formula & space group & system & functional & remark & surface formation energy [J m-2] \\
\hline
Hf2Au8Zn & Immm & (001) surface, 12.7 Å film & SevenNet-0 (machine-learned potential) & - & 1.1 \\
TlF₃ & Pnma & (0 1 0) facet, 7.1 Å film & HSE06 & - & 0.1 \\
La₃Ir₂PtSn₃ & P-62m & (10-10) facet, 6.5 Å film & HSE06 & doubtful: it includes the strain energy of another functional's geometry & 1.1 \\
Sc₄PdGa₃ & P4/mmm & (1 1 0) facet, 7.0 Å film & HSE12 & doubtful: it includes the strain energy of another functional's geometry & 1.3 \\
Au₂Ag₃Zn₆ & C2/m & (1 0 0) facet, 12.5 Å film & SevenNet-l3i5 (machine-learned potential) & - & 0.6 \\
Al3PAs2 & C2 & (100) surface, 5.9 Å film & HSE06 & - & 0.9 \\
BaPdGa & P2₁3 & (1 1 0) facet, 9.6 Å film & vdW-DF3-opt2 & doubtful: it includes the strain energy of another functional's geometry & 0.8 \\
MnAu₂Ga & Fm-3m & (1 1 0) facet, 8.9 Å film & optPBE-vdW & doubtful: it includes the strain energy of another functional's geometry & 0.8 \\
SrCa₄Mg & P4/mmm & (1 1 0) facet, 8.5 Å film & r2SCAN+SOC & doubtful: it includes the strain energy of another functional's geometry & 0.5 \\
PtAg₃Zn₄ & P4/mmm & (1 1 0) facet, 8.2 Å film & PBEsol & - & 1.2 \\
V₂Pt₃ & I4/mmm & (1 1 0) facet, 5.7 Å film & r2SCAN+SOC & doubtful: it includes the strain energy of another functional's geometry & 2.7 \\
TiV3 & P4/nmm & (100) surface, 8.9 Å film & SevenNet-l3i5 (machine-learned potential) & - & 2.1 \\
MoAs2 & C2/m & (010) surface, 8.2 Å film & HSE06 & doubtful: it includes the strain energy of another functional's geometry & 1.6 \\
RbScTe₂ & P6₃/mmc & (11-20) facet, 8.5 Å film & MACE-MPA-0+D3(BJ) (machine-learned potential) & - & 0.5 \\
Pt4PdCu4 & I4/mmm & (110) surface, 11.3 Å film & r2SCAN & - & 2.0 \\
TlHfSe₂Cl & P2₁/m & (0 0 1) facet, 8.5 Å film & r2SCAN+rVV10 & - & 0.2 \\